[RPBE] Al diffusion along the Σ5 (310)[001] symmetric tilt grain boundary in fcc Ir (remark: the same calculation in r2SCAN missed its lab check): energy of Al in the substitutional position above its ground-state configuration there = 0.00 eV, relative energy of the substitutional Al–vacancy pair on Ir sites, referenced to the most stable Al state there = 1.26 eV, ΔE of the Al interstitial or interstitialcy vs. the most stable Al configuration there = 0.66 eV
[RPBE] Al diffusion within the Σ5 symmetric tilt grain boundary with (210) boundary plane and [001] tilt axis in fcc Rh (remark: the same calculation in r2SCAN missed its lab check): energy of Al in the substitutional position above its ground-state configuration there = 0.00 eV, relative energy of the substitutional Al–vacancy pair on Rh sites, referenced to the most stable Al state there = 1.04 eV, ΔE of the Al interstitial or interstitialcy vs. the most stable Al configuration there = 0.48 eV